Computed values

GGA-PBEsol run on Pb2SnTiO6 [Imm2] finished: volume = 13.0 Å³/atom
GGA-PBEsol run on ZrS2, sheet finished: lowest optical phonon at the zone centre (negative if imaginary) = 159.9 cm⁻¹